Simulation summary

Q: What does GGA-PBEsol give for the C_B defect in PdNi2B (Cmcm) (1 in 6)?
A: The ΔE_sub is 1.9 eV.

Q: What does r2SCAN+rVV10 give for a substitutional vanadium impurity at the tantalum site in ZrTaS2Te2 (P3m1) (1 in 4)?
A: The ΔE_sub is -0.7 eV.

Task: estimate the HSE result for the Al_In defect (site 1 of 3) in ScIn3GaN5 (R3m) (1 in 9) (remark: doubtful: it includes the strain energy of another functional's geometry).
Answer: ΔE_sub -3.0 eV

Task: estimate the r2SCAN+SOC result for Ru substituting for Rh in Sc3Rh2In3 (P-62m) (1 in 6).
Answer: ΔE_sub 1.1 eV

Q: What does r2SCAN+D3(BJ) give for the H_O defect in zircon-type LuVO4 (1 in 24)?
A: The ΔE_sub is 4.8 eV.

Task: estimate the WC result for the Ge_Al defect (site 1 of 2) in RhNiAl2 (P4/mmm) (1 in 12) (remark: doubtful: it includes the strain energy of another functional's geometry).
Answer: ΔE_sub 1.4 eV

Q: What does BEEF-vdW give for the Ag_Mg defect in BaCaMg (I4mm) (1 in 9) (remark: doubtful: it includes the strain energy of another functional's geometry)?
A: The ΔE_sub is -0.4 eV.

Task: estimate the HSE result for the Si_In defect in BaInSnH (P3m1) (1 in 9) (remark: doubtful).
Answer: ΔE_sub 1.1 eV

Q: What does rev-vdW-DF2 give for the I_Se defect (site 2 of 4) in HfZrSn2Se8 (P-3m1) (1 in 24) (remark: doubtful)?
A: The ΔE_sub is -0.1 eV.

Q: What does vdW-DF give for the Cl_O defect (site 2 of 3) in Ba2Ir3O8 (C2/m) (1 in 16) (remark: doubtful: it includes the strain energy of another functional's geometry)?
A: The ΔE_sub is 1.3 eV.

Q: What does GGA-PBEsol give for the Si_Ge defect in PdNiGe (P4/nmm) (1 in 8)?
A: The ΔE_sub is -0.7 eV.

Q: What does mBEEF give for the In_Pb defect in SbPbF7 (P-1) (1 in 4) (remark: doubtful: it includes the strain energy of another functional's geometry)?
A: The ΔE_sub is 1.5 eV.

Task: estimate the BLYP result for the Mn_Cu defect (site 2 of 2) in enargite-type Cu3PSe4 (1 in 12) (remark: doubtful: it includes the strain energy of another functional's geometry).
Answer: ΔE_sub -0.5 eV

Q: What does MACE-MPA-0 (machine-learned potential) give for H substituting for O in α-TeO2 (P41212) (1 in 16)?
A: The ΔE_sub is 2.6 eV.

Q: What does MACE-MPA-0 (machine-learned potential) give for the O_N defect (next to 2 Hf, 2 Ta and 2 Zr) in HfZr3Ta2N6 (Cm) (1 in 18)?
A: The ΔE_sub is -1.3 eV.

Task: estimate the AM05 result for H substituting for O (site 3 of 4) in beta-Sr2SiO4 (P21/c) (1 in 16) (remark: doubtful: it includes the strain energy of another functional's geometry).
Answer: ΔE_sub 6.4 eV